low-density a-InGaZnO4 (ρ = 4.75 g/cm³), O atom (bonded to 1 In and 2 Zn; 2.59 Å from the defect) at interstitial H (charge +1; as a hydroxyl; nearest metals Zn at 2.4 Å, In at 2.5 Å, Zn at 2.6 Å, Ga at 3.3 Å and Ga at 3.7 Å) by r2SCAN (remark: such values missed their lab check; a learned potential made the glass) => ¹⁷O quadrupolar coupling constant C_Q 4.74 MHz, quadrupolar asymmetry 0.43
monoclinic HfO2 in P21/c, F interstitial (F_i), spin-polarized, total moment 2 μB at charge state +1 and 1 μB at charge state 0, not the lowest-energy structure but a metastable one at charge state 0 by DD-r2SCAN (remark: the same atoms are lower as another defect; from an extrapolated curve; such barriers missed their lab check, and real ones can be far lower) => electron capture barrier Eb (classical, CCD, initial charge state q = +1) 2.50 eV